compound & space group & method & V/N [Å^3/atom] \\
\hline
YScGa₂O₆ & R3 & MACE-MPA-0 (machine-learned potential) & 11.7 \\
InAl₃AsPSb₂ & Cm & SevenNet-l3i5 (machine-learned potential) & 27.5 \\